Simulation summary

At the r2SCAN level, fcc Cu Σ11 (113)[1-10] symmetric tilt grain boundary containing Si solute (most stable site, one solute atom per 0.85 nm²) shows a shortest Si-Cu distance from the solute of 2.36 Å, a Bader charge of the Si solute of 0.13 e and a Voronoi volume of the Si solute of 11.6 Å³. According to r2SCAN, Si at the Cu site of the metastable Σ5 (310)[001] symmetric tilt boundary in θ-phase CuAl2 (most stable site, one solute atom per 0.91 nm²) has a shortest Si-Cu distance from the solute of 2.30 Å, a shortest Si-Al distance from the solute of 2.53 Å, a Bader charge of the Si solute of -1.75 e and a Voronoi volume of the Si solute of 14.9 Å³. At the r2SCAN level, Si substituting for Cu at the coincidence interface of Al-terminated θ-CuAl2(001) with TiN(001) (most stable site, one solute atom per 0.72 nm², matched at 1:4 surface cells, rotated by 0°, TiN strained by 0.3% and 0.3%) (remark: an idealized interface, with no sites tried inside the TiN) shows a shortest Si-Cu distance from the solute of 2.37 Å, a shortest Si-Al distance from the solute of 2.52 Å and a Voronoi volume of the Si solute of 13.9 Å³.